| Crystal | Symmetry | Theory | Enthalpy of mixing ΔH_mix from the Cm end members Ge3SSeTe and Sn3SSeTe [meV/atom] |
|---|---|---|---|
| Ge2SSeSnTe | Cm | optB88-vdW | 14.41 |